Simulation summary

Q: What does HSE06+D3 give for Cd5OS4 in I-4, #82?
A: The E_f is -0.78 eV atom⁻¹.

Task: estimate the r2SCAN result for a neutral Ni vacancy in half-Heusler TiNiSn in F-43m (Ni-rich).
Answer: defect formation enthalpy ΔHf 2.30 eV

Task: estimate the HSE06 result for In5As3S3 in Pmm2, #25 (carriers: electrons).
Answer: effective mass m* of electrons along the axis of smallest mass from the HSE06 hybrid functional 0.10 m0, HSE06 electron effective mass along the heaviest direction 0.15 m0, assured conduction-band density of states effective mass at the HSE06 level 0.12 m0, electron Fermi-surface complexity factor calculated with the HSE06 hybrid functional 0.9, assured Nv*K* for electrons (HSE06) 0.9 and smallest HSE06 direct gap between the first and second conduction bands near the band edge 1.42 eV

Q: What does r2SCAN+rVV10 give for the (110) surface of LiAlTe2 in I-42d?
A: The VBM depth below vacuum is 5.95 eV.

Task: estimate the r2SCAN result for Sr4MnTi3O12 in Im-3m.
Answer: E_f -3.25 eV atom⁻¹

Q: What does G0W0 from r2SCAN (with r2SCAN's spin-orbit coupling added) give for Mg2CdTeSe2 in Cmc21?
A: The calculated Eg^dir (G0W0+SOC) is 3.28 eV and the calculated G₀W₀+SOC gap difference Eg(direct) − Eg(fundamental) is 0.00 eV.

Task: estimate the r2SCAN+U result for the (011) surface of Mn2O(BO3) in P21/c (on: cation) (remark: with the H2O split).
Answer: ΔE_ads(H2O) at a metal/metalloid cation site -2.71 eV and CO adsorption energy minus H2O adsorption energy on a metal/metalloid cation 2.32 eV

Task: estimate the r2SCAN result for TbCo2Ni3 in Cmmm, #65.
Answer: mass density 9.24 g/cm³, energy above the lowest-energy combination of other phases 27 meV atom⁻¹ and DOS at EF 0.53 per eV per atom

Q: What does HSEsol give for Zn8Ge8Sb15P in C2, #5?
A: The E_f is -0.05 eV atom⁻¹.

Task: estimate the HSE06 result for GeSiTe3 in P-1.
Answer: calculated Eg^dir 1.82 eV and calculated Eg^SOC 1.73 eV

Task: estimate the r2SCAN+rVV10 result for the Zr2InN MAX phase (10-11) surface.
Answer: vacuum work function 3.89 eV

Q: What does DD-RSH-CAM, as a correction to r2SCAN+rVV10 give for the (001) surface of scheelite-type BaWO4 in I41/a?
A: The DD-RSH-CAM ionization potential is 9.36 eV and the EA (DD-RSH-CAM) is 1.16 eV.

Q: What does r2SCAN give for V15MoC8 in Cm, #8?
A: The mean atomic volume is 10.9 Å³/atom.

Task: estimate the r2SCAN+rVV10 result for an oxygen interstitial in Cs2Sr3Cl8 in C2/m, #12.
Answer: binding energy (BE) of one additional O atom -0.72 eV, volume occupied by a single inserted O atom -7.9 Å^3 and difference in total cell magnetic moment (with minus without one interstitial O atom) 0.00 μB

Q: What does r2SCAN give for the BiIn28Ga3O48 (111) surface in P-1, #2?
A: The surface energy γ is 0.99 J m-2.

Task: estimate the the study of doping limits (r2SCAN+rVV10, against HSE06's band edges) result for CdIn2GeAs4 in I-42m, #121.
Answer: EC − EF at the n-type doping limit -0.29 eV, VBM-referenced Fermi energy at the hole-doping limit 0.13 eV and doping limit (lesser of n-type and p-type) -0.29 eV